compound, case, theory, result
an isolated pair of neutral Mo and Cs atoms, "lowest electronic state found, positive if the Cs end is positive", scalar-relativistic r²SCAN, electric dipole moment μ(r = 0.35 Å) -4.32 D; electric dipole moment μ(r = 0.4 Å) -4.17 D; electric dipole moment μ(r = 0.45 Å) -3.70 D; electric dipole moment μ(r = 0.5 Å) -3.38 D; electric dipole moment μ(r = 0.6 Å) 1.56 D; electric dipole moment μ(r = 0.7 Å) -1.31 D
an isolated pair of neutral O and Os atoms, "lowest electronic state found, positive if the Os end is positive", scalar-relativistic r²SCAN, electric dipole moment μ(r = 1.1 Å) -2.13 D; electric dipole moment μ(r = 1.2 Å) -1.19 D; electric dipole moment μ(r = 1.3 Å) -0.36 D; electric dipole moment μ(r = 1.4 Å) 0.39 D; electric dipole moment μ(r = 1.5 Å) 1.08 D
gaseous MoCp2Me2, name: bis(cyclopentadienyl)dimethylmolybdenum, ωB97M-V without VV10//ωB97X-D3(BJ), electric dipole moment 2.44 D
gaseous Pt(CH2)(CH3)(cod), "cod: 1,5-cyclooctadiene", ωB97X-D3(BJ), electric dipole moment 3.78 D
gaseous InHF2, -, ωB97X-D3(BJ), electric dipole moment 3.53 D
gaseous IrH(CH2CHCH2)Cl(CO)3, -, ωB97X-D3(BJ), electric dipole moment 4.01 D
gaseous W(SiH2F)F5, -, ωB97X-D3(BJ), electric dipole moment 1.30 D
gaseous AsMe2(CF3), -, PBE0-D3(BJ), molecular dipole moment 2.60 D; ε_HOMO -7.45 eV; theoretical ε_LUMO − ε_HOMO 7.12 eV; zero-point energy (ZPE) 232.1 kJ mol⁻¹; absolute entropy at 298 K (standard state) 392 J/(mol K); ω of the strongest IR band (harmonic) 1142 cm-1
gaseous GaI2, -, PBE0-D3(BJ), molecular dipole moment 1.19 D; ε_HOMO -6.55 eV; theoretical ε_LUMO − ε_HOMO 2.44 eV; zero-point energy (ZPE) 2.9 kJ mol⁻¹; absolute entropy at 298 K (standard state) 339 J/(mol K); ω of the strongest IR band (harmonic) 253 cm-1
pair of neutral He and Te atoms in vacuum, "for the lowest state found, signed by the polarity of the tellurium end", scalar-relativistic r²SCAN, electric dipole moment μ(r = 1.4 Å) -1.07 D; electric dipole moment μ(r = 1.5 Å) -1.00 D; electric dipole moment μ(r = 1.6 Å) -0.92 D; electric dipole moment μ(r = 1.8 Å) -0.74 D; electric dipole moment μ(r = 2 Å) -1.02 D; electric dipole moment μ(r = 2.2 Å) -0.72 D
gaseous [GaH2Et]2, -, PBE0-D3(BJ), molecular dipole moment 0.00 D; ε_HOMO -7.54 eV; theoretical ε_LUMO − ε_HOMO 6.97 eV; zero-point energy (ZPE) 419.1 kJ mol⁻¹; absolute entropy at 298 K (standard state) 433 J/(mol K); ω of the strongest IR band (harmonic) 1307 cm-1
gaseous NiCl2(SMe2), -, PBE0-D3(BJ), molecular dipole moment 5.73 D; ε_HOMO -7.52 eV; theoretical ε_LUMO − ε_HOMO 4.23 eV; zero-point energy (ZPE) 209.9 kJ mol⁻¹; absolute entropy at 298 K (standard state) 435 J/(mol K); ω of the strongest IR band (harmonic) 451 cm-1